Calculated properties

Formula & Symmetry & Case & Method & Electron affinity [eV] \\
\hline
GeSe$_{2}$ & Fdd2 & (010) facet, d$_{slab}$ = 9.8 Å & TPSS & 4.54 \\
SiO$_{2}$ & - & (110) thin film, roughly 12 Å in thickness, outermost O sites occupied by Se & HSE06@PBE & 3.48 \\